Q: What does HSE06 on r2SCAN geometries give for an O atom (bonded to 2 In and 1 Ga; 3.53 Å from the defect) at interstitial H (charge -1; as a hydroxyl; nearest metals Ga at 2.6 Å, Zn at 2.6 Å, Zn at 2.8 Å, In at 2.9 Å and In at 3.1 Å) in amorphous InGaZnO4 (remark: such values missed their lab check; a learned potential made the glass; metals trap two of the electrons, and in HSE06 such forms are almost never as stable as charge +1)?
A: The ¹⁷O QCC (C_Q) is 5.78 MHz.